TiIr4Zn2Ga (P4/mmm) by DFT-r2SCAN => energy of formation -0.6 eV/atom